## GaAl2Sb3 (space group I-4m2), +0.5% uniaxial strain along [001]
MACE-MPA-0 (machine-learned potential) results
strain energy: 0.105 meV per atom
σ_uniaxial (tensile > 0): 0.225 GPa